formula & symmetry & system & functional & remark & result \\
\hline
CsKAg2F6 & I422 & - & DFT (LDA) & doubtful: the cell and its end members may not have kept one structure & formation energy referenced to the I4/mcm phases of CsAgF$_3$ and KAgF$_3$ 3.195 meV/atom \\
trigonal ordered Cs$_{0.5}$Rb$_{0.5}$ZnP & P$\bar{3}$m1 & (11$\bar{2}$0) surface plane, 8.1 Å film & HISS & - & ionization energy 3.85 eV \\
monoclinic HfS$_3$ (hafnium sulfide) & P2$_1$/m & Ge-on-S substitution (Ge$_{\mathrm{S}}$) (site 3 of 3), 1 in 24 & r2SCAN+D3(BJ) & - & substitution energy E$_{sub}$ 4.69 eV \\
monoclinic Hf$_3$S$_2$Se$_6$Ta & P2/m & - & HSE06+D3(BJ) & - & DOS near E$_F$ (about ±0.4 eV) 0.227 states/eV per atom \\